First-principles data

Calculations on monoclinic HfPtSe2Te2 [Cm] with r²SCAN+D3(BJ) yield a volume per atom of 25.9 A^3/atom.
With r²SCAN, we obtain for orthorhombic Ti2HfCN2 [Imm2] a volume per atom of 10.5 A^3/atom.